DFT results

1. sigma-5 (210)[001] symmetric tilt grain boundary in fcc Ag with Ga impurity, solute concentration at the boundary of 1 atom/0.75 nm²: DFT (r2SCAN) (remark: this method missed its lab check) segregation energy at the preferred site with respect to the substitutional position in bulk Ag (negative = exothermic) -0.31 eV